First-principles data

At the DFT-PBE level, Zn4HgS5 in I-4m2 shows a density of 4.827 g/cm³, a mean distance to the nearest neighbour of 2.385 Å, a lattice constant a of 3.910 Å, a lattice constant c of 28.01 Å and a mean distance from the Zn site to its 4 nearest neighbours of 2.366 Å.